CoGeV (Pnma), (100) face, d_slab = 6.0 Å / HSE06 (remark: doubtful: it includes the strain energy of another functional's geometry) / surface energy 1.9 J/m²
IrNi4 (I4/m), (100) face, d_slab = 8.4 Å / PBEsol / net magnetic moment 0.6 μB per atom
K2PtCl6-type Cl6HfRb2, (111) face, d_slab = 11.7 Å / TM (remark: doubtful: it includes the strain energy of another functional's geometry) / surface energy 0.1 J/m²
ZnNbF6 (P312), (11-20) surface, 12.5 Å film / HSEsol / calculated band gap 0.0 eV
GaMnPd2 (I4/mmm), (100) face, d_slab = 5.9 Å / HSE06 / density of states within about 0.2 eV of the Fermi level 0.386 states/eV per atom / spin polarisation near the Fermi level -10.82 % / largest spin moment on one atom 4.614 μB
CaMoO6Sc2 (R3), H_O (4-fold site), sublattice concentration 1/24 / r2SCAN+rVV10 / net spin moment of the cell 9 μB / largest spin moment on one atom 1.790 μB
β-LiSn (I41/amd), (001) surface, 10.7 Å film / HSE06 (remark: doubtful) / density of states within about 0.2 eV of the Fermi level 0.363 states/eV per atom
Al3As5Ga3P (Pmm2), V_Ga⁰ (next to 3 As and 1 P), 24-site supercell, all Δμ = 0 relative to the elemental phases / WC (remark: doubtful: it includes the strain energy of another functional's geometry) / formation energy 3.4 eV
Ru3Sc2Si3Ti (Amm2) / MACE-MPA-0 (machine-learned potential) / formation energy -0.9 eV per atom
Co9TiV2 (P4/mmm), Va_Co⁰ (site 1 of 4), 48-atom supercell / PBEsol / density of states within about 0.4 eV of the Fermi level 1.166 states/eV per atom
BaSr2GaO4F (I4/mcm) / r²SCAN / lattice constant a 6.904 Å / lattice constant c 11.43 Å
LaMg8Sb6 (R-3), (11-20) face, d_slab = 8.1 Å / SCAN+rVV10 (remark: doubtful: it includes the strain energy of another functional's geometry) / surface energy 0.8 J/m²